DFT results

According to r²SCAN+rVV10, the reaction O-H* + O-HfCl3* → (O)2HfCl2* + HCl (later ligand exchange; following O-H* + HfCl4 → O-HfCl3* + HCl; the grafted Hf is bonded to two O and one OH of the surface) on m-ZrO₂(001) surface hydroxylated with 7.5 bridge-bonded OH per nm² (surface supercell of 1.07 nm²) (remark: the saddle may be that of another motion) has a transition-state Bader charge of the reacting Zr atom of 2.64 e, a transition-state Bader charge of the reacting O atom of -1.23 e, a transition-state Bader charge of the reacting H atom of 0.33 e, a transition-state Bader charge of the reacting Hf atom of 2.59 e and a transition-state Bader charge of the reacting Cl atom of -0.28 e.